When the Mg1 Rh1 Zn1(001) surface [I4/mmm] (thickness t = 20.4 Å) is calculated with PBEsol, the surface energy is 0.8 J/m².

When the Ga2 Po1 Se4(100) surface [I4/m] (thickness t = 7.5 Å) is calculated with r²SCAN, the ionization energy is 5.8 eV.

We ran PBEsol on Mn1 Sc1 Si1 [P4/nmm] and found that its lattice constant a is 3.745 Å, its lattice constant c is 6.629 Å, its density is 4.571 g/cm³, its mean distance to the nearest neighbour is 2.511 Å and its shortest distance between two atoms is 2.394 Å. Measurements on Mn1 Sc1 Si1 (Fe2P type, P-62m) find a density of 4.44 g/cm³ (X-ray density, X-ray diffraction).

When Hf1 Se5 [Cmcm] is calculated with HSE06+D3(BJ), the formation energy is -0.7 eV per atom.

When the Cd1 Mg2 Se3(010) surface [Cc] (thickness t = 19.0 Å) is calculated with PBEsol, the electron affinity is 4.2 eV.

We ran r²SCAN on La1 Li1 Sn2 [Cmcm] and found that its density of states within about 0.2 eV of the Fermi level is 0.276 states/eV per atom.

When a sheet of PtTa2S2Se4 [C2/m] (2 layers) is calculated with LDA, the calculated band gap is 0.0 eV.

We ran LDA on the Ca3 In1 Mg1(001) surface [Cmcm] (thickness t = 8.2 Å) and found that its density of states within about 0.2 eV of the Fermi level is 0.778 states/eV per atom.